Computed values

tetragonal Ge₂O₈TaY [#82], neutral Ta_Ge defect (site 1 of 2), 24-atom simulation cell, with respect to the elemental phases
functional: PBEsol
remark: doubtful: two programs disagree under PBEsol
defect formation energy: -2.1 eV

orthorhombic Cu₃Sr₅ [#69], neutral V_Sr defect (4-fold site), Cu-rich environment, 32 atoms per supercell
functional: r²SCAN+SOC
remark: doubtful: it includes the strain energy of another functional's geometry
defect formation energy: 0.4 eV